{"compound": "low-cristobalite SiO2(101) (single-silanol coverage: 4.9 nm⁻²)", "system": "band of the O-H stretch of weakly hydrogen-bonded OH bonded to Si (one mode per cell) at the reacting site after the step Ga-O-H* + HfCl4 → Ga-O-HfCl3* + HCl (earlier: GaMe3 binds at O-H and loses Me as CH4, then H2O replaces the grafted group's Me with OH, releasing CH4 (twice)), cell area 1.6 nm²", "method": "PBEsol", "remark": "another conformer than in r2SCAN+rVV10; the product may have lower forms", "mean length of the bonds involved in the stretch [Å]": 0.986}
{"compound": "clean (110) surface of molybdenum", "system": "band of the symmetric C-H stretch of CH3 bonded to three Mo (one mode per cell) at the reacting site before the step Me* → CH2* + H* (earlier: Me is adsorbed alone), cell area 1.1 nm²", "method": "PBEsol", "mean length of the bonds involved in the stretch [Å]": 1.137}
{"compound": "Si(001)-(2×1):H surface (termination intact outside the sites involved)", "system": "band of the Ge-H stretch of GeH bonded to Ge and two Si (one mode per cell) at the reacting site before the step Br* + H* → HBr(g) (at the two atoms of one dimer (Ge-Br and Ge-H)), cell area 2.4 nm²", "method": "r2SCAN+rVV10", "mean length of the bonds involved in the stretch [Å]": 1.536, "Cartesian force constant of the bonded pair projected onto the bond axis [eV/Å²]": 15.4}
{"compound": "clean (0001) surface of ruthenium", "system": "band of the Ru-C stretch of CH bonded to two C and Ru (mixed with the skeletal bend at CH bonded to two C and Ru; one mode per cell) at the reacting site before the step C5H5* → C5H4* + H* (earlier: Cp is adsorbed alone), cell area 1.0 nm²", "method": "rev-vdW-DF2", "mean length of the bonds involved in the stretch [Å]": 2.180}
{"compound": "Ge(100)-p(2×2) (clean, buckled dimers)", "system": "band of the symmetric C-H stretch of CH3 bonded to Si (3 modes per cell) at the reacting site after the step SiMe3(NMe2) → SiMe3* + NMe2*, cell area 1.3 nm²", "method": "PBEsol", "remark": "the product may have lower forms", "mean length of the bonds involved in the stretch [Å]": 1.104}
{"compound": "hydroxylated m-HfO2(-111) (2.3 terminal OH and 2.3 μ-OH per nm²)", "system": "band of the Si-C stretch of CH2 bonded to C and Si (one mode per cell) at the reacting site after the step O-H* + Si(nPr)Cl3 → O-Si(nPr)Cl2* + HCl, cell area 1.3 nm²", "method": "PBEsol", "remark": "the product may have lower forms", "mean length of the bonds involved in the stretch [Å]": 1.895}
{"compound": "amorphous InGaZnO4 surface with 6.9 OH groups per nm²", "system": "band of the antisymmetric C-H stretch of CH3 bonded to Si (the higher in wavenumber of 2 such; 3 modes per cell) at the reacting site after the step O-H* + O-SiMe2(NMe2)* → (O)2SiMe2* + HNMe2 (earlier: SiMe2(NMe2)2 binds at O-H and loses NMe2 as HNMe2), cell area 1.2 nm²", "method": "rev-vdW-DF2", "remark": "one small patch, and a learned potential made the glass; the product may have lower forms", "mean length of the bonds involved in the stretch [Å]": 1.102}
{"compound": "bare Ir(111)", "system": "band of the C-C stretch of CH3 bonded to C (2 modes per cell) at the reacting site before the step ZnEt* → Zn* + Et* (earlier: ZnEt2 dissociates at its bond to Et), 1.0 nm² cell", "method": "r2SCAN+rVV10", "mean length of the bonds involved in the stretch [Å]": 1.519}
{"compound": "β-Si3N4(0001) covered with NH2 (6.0 nm⁻²) and NH (6.0 nm⁻²)", "system": "band of the Si-C stretch of CH3 bonded to Si (the lower in wavenumber of 2 such; one mode per cell) at the reacting site after the step N-H* + SiMe2(NMe2)2 → N-SiMe(NMe2)2* + CH4, cell area 1.5 nm²", "method": "rev-vdW-DF2", "remark": "the product may have lower forms", "mean length of the bonds involved in the stretch [Å]": 1.881}